Simulation summary

r²SCAN-L run on Sc4PdGa3 (Pmm2), neutral Sc vacancy (next to 3 Ga and 4 Pd), 32-atom cell finished: near-Fermi-level density of states (DOS, window half-width ≈ 0.4 eV) = 0.768 states/eV per atom